B-transfer step from adsorbed BOH to the Mo(111) surface, BOH* → OH* + B*; harmonic transition-state theory on RPBE//rev-vdW-DF2; log10 of the rate constant of the forward reaction in s⁻¹ at 200 °C 5.6; log10 of the rate constant of the forward reaction in s⁻¹ at 300 °C 6.9; log10 of the rate constant of the forward reaction in s⁻¹ at 400 °C 7.9; log10 of the reverse rate constant in s⁻¹ at 300 °C, per site at unit coverages 5.4
reaction Ru(Me-amd)2(CO)2* → Ru(Me-amd)2(CO)* + CO* on Ru(0001) precovered with 10.1 H per nm², 1.59 nm² cell, Me-amd: N,N'-dimethylacetamidinate; harmonic transition-state theory on optB88-vdW//rev-vdW-DF2 (remark: the same calculation in rev-vdW-DF2 missed its lab check on clean surfaces' barriers; the search may have missed a lower arrangement of the layer; may be too fast, as any rise to the separated fragments isn't counted); log10 of the rate constant of the forward reaction in s⁻¹ at 200 °C 10.0; log10 of the rate constant of the forward reaction in s⁻¹ at 300 °C 10.4; log10 of the rate constant of the forward reaction in s⁻¹ at 400 °C 10.7
cleavage of CH2CH* into CH2* and CH* on δ-Ni2Si(100) terminated by Ni (axis convention b < a < c); harmonic transition-state theory on rev-vdW-DF2 (remark: this method missed its lab check on barriers); log10 of the rate constant of the forward reaction in s⁻¹ at 200 °C -0.1; log10 of the rate constant of the forward reaction in s⁻¹ at 300 °C 2.2; log10 of the rate constant of the forward reaction in s⁻¹ at 400 °C 3.8; log10 of the reverse rate constant in s⁻¹ at 300 °C, per site at unit coverages 8.6
reaction IrCp(CO)2* + O* → IrCp(CO)* + CO2* on Ir(111); harmonic transition-state theory on r2SCAN+rVV10//rev-vdW-DF2 (remark: the same calculation in rev-vdW-DF2 missed its lab check on barriers; only an estimate, as no saddle converged); base-10 logarithm of the per-site forward rate constant in s⁻¹ at 200 °C and unit coverages 4.2; base-10 logarithm of the per-site forward rate constant in s⁻¹ at 300 °C and unit coverages 5.9; base-10 logarithm of the per-site forward rate constant in s⁻¹ at 400 °C and unit coverages 7.1
the reaction Rh(MeCp)(chd)* → Rh(cyclo[CH2CHCHCHCHCH])(MeCp)* + H* on Rh(111), chd: 1,3-cyclohexadiene; harmonic transition-state theory on optB88-vdW//rev-vdW-DF2 (remark: the same calculation in rev-vdW-DF2 missed its lab check on barriers); log10 of the rate constant of the forward reaction in s⁻¹ at 200 °C 6.1; log10 of the rate constant of the forward reaction in s⁻¹ at 300 °C 7.3; log10 of the rate constant of the forward reaction in s⁻¹ at 400 °C 8.1; log10 of the reverse rate constant in s⁻¹ at 300 °C, per site at unit coverages -11.9; log10 γ at 300 °C, γ = reaction probability per gas-surface collision 0.0
breakup of surface-bound I2 into 2 adsorbed I on CoSi2(111) terminated by Si; harmonic transition-state theory on RPBE//rev-vdW-DF2 (remark: the path may rise further; only an estimate, as no saddle converged); log10 of the rate constant of the forward reaction in s⁻¹ at 200 °C 12.2; log10 of the rate constant of the forward reaction in s⁻¹ at 300 °C 12.2; log10 of the rate constant of the forward reaction in s⁻¹ at 400 °C 12.2; log10 of the reverse rate constant in s⁻¹ at 300 °C, per site at unit coverages 0.0; log10 γ at 300 °C, γ = reaction probability per gas-surface collision 0.0
the reaction SiCl3I* → SiCl3* + I* on Si-terminated NiSi2(111); harmonic transition-state theory on rev-vdW-DF2 (remark: this method missed its lab check on barriers); log10 of the rate constant of the forward reaction in s⁻¹ at 200 °C 8.0; log10 of the rate constant of the forward reaction in s⁻¹ at 300 °C 8.8; log10 of the rate constant of the forward reaction in s⁻¹ at 400 °C 9.3; log10 of the reverse rate constant in s⁻¹ at 300 °C, per site at unit coverages -1.9; log10 γ at 300 °C, γ = reaction probability per gas-surface collision -4.0
elementary step SiCl2N(C(CH3)(NCH3))(CH3)* → SiCl2* + Me-amd* over Si-terminated IrSi(011) in the b < a < c setting, Me-amd: N,N'-dimethylacetamidinate; harmonic transition-state theory on rev-vdW-DF2 (remark: this method missed its lab check on barriers); log10 of the rate constant of the forward reaction in s⁻¹ at 200 °C 5.9; log10 of the rate constant of the forward reaction in s⁻¹ at 300 °C 6.9; log10 of the rate constant of the forward reaction in s⁻¹ at 400 °C 7.5; log10 of the reverse rate constant in s⁻¹ at 300 °C, per site at unit coverages 4.8